Within DFT-r2SCAN, LaIr5Al2 [I4/mmm] (in the LaPt5Al2 lattice) is found to have a lowest zone-center optical phonon frequency (negative if imaginary) of -29.32 cm-1.
Within DFT-PBEsol, B1 LiCl (remark: doubtful) is found to have a harmonic mean of the directional hole effective masses of 1.108 m0.
La2MnCoSi6 [Amm2] was studied in BLYP, where its electronic density of states near the Fermi level (within about 0.4 eV) equals 0.482 states/eV per atom.
ZrSn2Se6 [R-3] was studied in r2SCAN+D3(BJ), where its elastic modulus C33 equals 28.39 GPa, its elastic modulus C44 equals 7.95 GPa and its Poisson's ratio (Voigt–Reuss–Hill average) equals 0.265.
Sr2Cu2CdO2S2 [I4/mmm] was studied in DFT-r2SCAN, where its volumetric mass density equals 5.523 g cm⁻³, its mean nearest-neighbor separation equals 2.381 angstrom, its lattice parameter along the a axis equals 4.231 angstrom, its c-axis lattice parameter equals 17.16 angstrom and its average of the 4 shortest interatomic distances from the Cd site equals 2.115 angstrom.
BeSe [P4/nmm] (+1% uniaxial strain along [100]) was studied in rVV10, where its lowest zone-center optical phonon frequency (negative if imaginary) equals 123.9 cm-1.
W2IrCu [I4/mmm] was studied in TPSS, where its electronic density of states near the Fermi level (within about 0.2 eV) equals 1.067 states/eV per atom and its mean Fermi speed equals 3.264 10⁵ m/s.
Ra3SrS4 [Cmmm] was studied in PET-MAD-S 1.6 (machine-learned potential), where its lowest zone-center optical phonon frequency (negative if imaginary) equals 54.68 cm-1.
VNbWC3 [I4mm] was studied in PET-MAD-S 1.6 (machine-learned potential), where its atomic volume equals 10.3 Å³ per atom.
Ta2TiMoP4 [Pmm2] was studied in DFT-r2SCAN, where its formation energy per atom equals -0.98 eV atom⁻¹.
Within DFT-HSE06, ordered Hf0.5Zr0.5Al2 [F-43m] is found to have a formation energy per atom of -0.55 eV atom⁻¹.
MgS2O6 [R3] was studied in SCAN+rVV10, where its formation energy per atom equals -1.81 eV atom⁻¹.